According to MACE-MPA-0 (machine-learned potential), ordered Zn3Sb1.5As0.5 (space group No. 166) has a volume of 24.9 Å³ per atom.